First-principles data

| Formula | Symmetry | System | Method | Result | measured |
|---|---|---|---|---|---|
| chromium tin selenide (Cr$_{2}$SnSe$_{5}$) | P-6m2 | - | r2SCAN+rVV10 | calculated density 5.76 g/cm3; energy above the convex hull of competing phases 134 meV/atom; cohesive energy per atom 3.61 eV/atom | - |
| ruthenium tungsten oxide (RuWO$_{4}$) | P2$_{1}$2$_{1}$2 | - | r2SCAN+rVV10 | ΔE$_{f}$ -1.9 eV/atom | - |
| Sb$_{2}$O$_{5}$ | C2/c | - | r2SCANh | calculated E$_{g}$^dir 2.34 eV; calculated density 6.74 g/cm3; energy above the convex hull of competing phases -129 meV/atom | density = 6.7 g/cm³ |
| MgNi4Zn3 | I4/mmm | - | r²SCAN | ΔE$_{f}$ -0.2 eV/atom | - |
| Cs3AuO | P63/mmc | - | r2SCANh | calculated E$_{gap}$ 2.4 eV | - |
| strontium yttrium silicide (Sr$_{3}$Y$_{2}$Si$_{3}$) | Pc | - | r²SCAN | volume 30 Å3/atom | - |
| K$_{2}$Na$_{2}$VMo$_{3}$O$_{12}$ | P4mm | - | r²SCAN | volume 12 Å3/atom | - |
| Be4SiN4 | Cm | - | HSE | calculated E$_{gap}$ 5.0 eV | - |
| Ti$_{4}$MnAl$_{3}$ intermetallic | P4/mmm | (210) face | r²SCAN | specific surface energy 2.0 J/m^2 | - |
| calcium iridium germanide (CaIrGe$_{2}$) | Cmcm | - | r²SCAN | ΔE$_{f}$ -0.6 eV/atom | - |
| zinc titanium oxide (Zn$_{2}$Ti$_{2}$O$_{5}$) | Pm | - | r2SCAN+U | magnetic moment 0.0 μB per atom | - |
| Hf6Zr2C | Fm-3m | - | r²SCAN | volume 21 Å3/atom | - |
| scandium tungsten carbide (Sc$_{2}$W$_{4}$C$_{3}$) | C2/m | no spin | r²SCAN | volume 13 Å3/atom | - |
| scandium aluminum nitride (Sc$_{2}$AlN$_{3}$) | Pmn2$_{1}$ | - | r²SCAN | ΔE$_{f}$ -1.9 eV/atom | - |
| MoSbP | C2/m | - | r2SCAN+rVV10 | calculated density 7.43 g/cm3; cohesive energy per atom 4.16 eV/atom; electronic density of states at the Fermi level N(E$_{F}$) 0.36 per eV per atom | - |
| Ti$_{4}$Mo$_{2}$Mn$_{7}$ intermetallic | R-3m | - | GGA-PBEsol | ΔE$_{f}$ -0.2 eV/atom | - |